(100) silicon with a 2×1 dimer reconstruction and every dimer atom singly H-terminated, etch step (*Si)2(*SiH)SiF + HF(g) → (*Si)2SiF2 + *SiH2 (HF breaking the Si-Si dimer bond; doped with P; P in place of a subsurface Si, two bonds from the site), 1.18 nm² slab model by transition-state theory on HSE06-D3(BJ)//r²SCAN+rVV10 (remark: r2SCAN+rVV10 missed its lab check on barriers; a state is metallic, and so sensitive to the k-mesh; for very heavy doping, and the dopant's effect is uncertain by about 0.1 eV; its electronic state is in doubt) → decadic logarithm of the barrier-crossing frequency per vacant site in s⁻¹ from the gas at 1 Torr and 25 °C -17.2, decadic logarithm of the barrier-crossing frequency per vacant site in s⁻¹ from the gas at 1 Torr and 250 °C -8.4, decadic logarithm of the barrier-crossing frequency per vacant site in s⁻¹ from the gas at 1 Torr and 600 °C -3.7, base-10 logarithm of the first-order rate constant in s⁻¹ for reaction of the adsorbed reactant at 25 °C -12.8, base-10 logarithm of the first-order rate constant in s⁻¹ for reaction of the adsorbed reactant at 250 °C -2.0, base-10 logarithm of the first-order rate constant in s⁻¹ for reaction of the adsorbed reactant at 600 °C 3.7
α-cristobalite SiO2(101) with 4.9 F per nm², etch step (*O)2SiF2 + COF2(g) → (*O)SiF3 + *OCOF (COF2 breaking the Si-O back bond; once the site has reacted with 1 HF), 1.63 nm² cell by transition-state theory on r²SCAN+rVV10 (remark: this method missed its lab check on barriers) → decadic logarithm of the barrier-crossing frequency per vacant site in s⁻¹ from the gas at 1 Torr and 25 °C -25.5, decadic logarithm of the barrier-crossing frequency per vacant site in s⁻¹ from the gas at 1 Torr and 250 °C -14.5, decadic logarithm of the barrier-crossing frequency per vacant site in s⁻¹ from the gas at 1 Torr and 600 °C -8.5, base-10 logarithm of the first-order rate constant in s⁻¹ for reaction of the adsorbed reactant at 25 °C -19.3, base-10 logarithm of the first-order rate constant in s⁻¹ for reaction of the adsorbed reactant at 250 °C -6.6, base-10 logarithm of the first-order rate constant in s⁻¹ for reaction of the adsorbed reactant at 600 °C 0.1
Cl-passivated Ge(111), reaction GeH4(g) + Cl* → H* + GeH3Cl(g) (exchange with a surface group; the two bonds swap partners) at a surface Ge atom, lateral cell area of 1.25 nm² by transition-state theory on HSE06-D3(BJ)//r²SCAN+rVV10 with a CCSD(T) cluster correction (remark: not checked against measurements) → log10 of the number of barrier crossings per second per free site from the gas at 1 Torr, 300 °C -14.8, log10 of the number of barrier crossings per second per free site from the gas at 1 Torr, 400 °C -12.2, log10 of the number of barrier crossings per second per free site from the gas at 1 Torr, 500 °C -10.3, log₁₀ of the first-order rate constant for reaction from the adsorbed state, in s⁻¹, at 300 °C -7.5
Cl-covered Si(001)-2×1, reaction GeH4(g) + Cl* → GeH3* + HCl(g) (exchange with a surface group; the two bonds swap partners) at a surface Ge atom next to Si, 2.36 nm² cell by transition-state theory on rev-vdW-DF2//r²SCAN+rVV10 (remark: not checked against measurements) → log10 of the number of barrier crossings per second per free site from the gas at 1 Torr, 400 °C -6.8, log10 of the number of barrier crossings per second per free site from the gas at 1 Torr, 600 °C -4.5, log10 of the number of barrier crossings per second per free site from the gas at 1 Torr, 800 °C -3.0, log10 of the number of barrier crossings per second per free site from the gas at 1 Torr, 1000 °C -1.9